Computed values

IGZO, recoiling O atom, layered, Ga/Zn-ordered structure, axes b < a < c, bonded to 1 Ga and 3 In, 182-atom cell at 0 K, kicked about 3° off [010], 43° from pointing at a bonded neighbour, on a line that passes 0.2 Å from the O atom 3.3 Å ahead by r2SCAN molecular dynamics (remark: this method missed its lab check in oxides; may be off, as a trajectory didn't conserve energy well; may depend on the k-points and the cell's size; from the kinematics of one head-on collision with a free atom) → E_min of Xe ions to transfer Ed (any surviving defect) 38.7 eV, E_min of electrons to transfer Ed (any surviving defect) 99.7 keV
Si2N2O, recoiling O atom, sinoite structure, axes c < b < a, bonded to 2 Si, 200-atom cell at 0 K, kicked along [-0.18 0.26 1], 61° from pointing at a bonded neighbour, on a line that passes 1.3 Å from the N atom 2.5 Å ahead by r2SCAN molecular dynamics (remark: this method missed its lab check in oxides; from the kinematics of one head-on collision with a free atom) → E_min of Xe ions to transfer Ed (any surviving defect) 46.5 eV, E_min of electrons to transfer Ed (any surviving defect) 118 keV
hafnium oxide, recoiling Hf atom, monoclinic baddeleyite structure, axes a < b < c, β = 99°, bonded to 7 O, 192-atom cell at 0 K, kicked about 3° off [010], 38° from pointing at a bonded neighbour, on a line that passes 1.3 Å from the O atom 1.6 Å ahead by r2SCAN molecular dynamics (remark: this method missed its lab check in oxides; from the kinematics of one head-on collision with a free atom) → E_min of Xe ions to transfer Ed (any surviving defect) 42.0 eV, E_min of electrons to transfer Ed (any surviving defect) 1400 keV